DFT results

CaGe$_{1-x}$Sn$_{x}$ (x = 0.767) [Cmcm], disordered solid solution by DFT (r2SCAN) → formation energy -0.74 eV per atom